Computed values

AgInCr<sub>4</sub>Se<sub>8</sub> [F-43m], neutral antisite Ag on the Cr sublattice, pure-element reservoirs, 28-atom supercell by PBEsol -> energy of formation 1.72 eV
ordered In<sub>0.5</sub>Ga<sub>0.5</sub>As [P3m1], neutral vacant As site (next to 1 Ga and 3 In), pure-element reservoirs, 36-atom supercell by MACE-MPA-0 (machine-learned potential) -> energy of formation 1.69 eV